With PBEsol+U, we obtain for La<sub>2</sub>FeAlO<sub>6</sub> [#225] a mean atomic volume of 11.3 Å³ per atom.